At the r2SCAN+rVV10 level, Ag2HgGeS4 (space group No. 82) shows a magnetic moment of 0.00 μB/atom.
At the DFT (r2SCAN) level, SmNiC2 (space group No. 38) shows a resistivity at 300 K of a square wire 8 nm wide in r2SCAN of 48.7 μΩ cm.
According to Boltzmann equation in the hybrid HSE06, TbCuS2 (space group No. 14) has a share of the lattice thermal conductivity that is tunnelling between modes at 300 K by the Boltzmann equation in HSE06 of 13.00 %, a ratio of the best direction's lattice thermal conductivity to the worst's at 300 K by the Boltzmann equation in HSE06 of 1.26, a lattice thermal conductivity in its worst direction at 300 K by the Boltzmann equation in HSE06 of 1.70 W/(m K), a mean width of the phonons, as a share of their frequency, at 300 K by the Boltzmann equation in HSE06 of 4.50 % and a mean lattice thermal conductivity in HSE06 at 300 K of 1.9 W/(m K).
At the DFT (r2SCAN) level, BaPbGe (space group Pnma) shows a volume of 34.5 Å³/atom.
According to strained cells' levels (r2SCAN, without spin-orbit coupling), CuGaGeTe4 (space group No. 82) (temperature: 600, bands: hse06, carriers: electrons, doping: 19) has an electrons' deformation potential of 0.9 eV.
At the r2SCAN+rVV10 level, HgTe (space group No. 164) shows a magnetic moment of 0.00 μB/atom.
At the DFT (r2SCAN) level, CrTiN2 (space group No. 63) shows a calculated band gap of 0.00 eV.
At the DFT (r2SCAN) level, GeB4O8 (space group No. 5) shows a bulk modulus of 131 GPa.
At the DFT (r2SCAN) level, the (100) BaBeSiSe4 surface (space group No. 40) shows a surface energy of 0.46 J/m2.
At the DFT (r2SCAN) level, Bi2Ti2O7 (space group No. 92) shows a magnetic moment of 0.00 μB/atom.
At the hybrid DFT (HSE06) level, Sn2GeO6 (space group P42/mnm) shows a calculated band gap of 2.94 eV.
At the DFT (r2SCAN) level, Sc8Hf3TaN12 (space group No. 194) shows a formation energy of -2.10 eV/atom.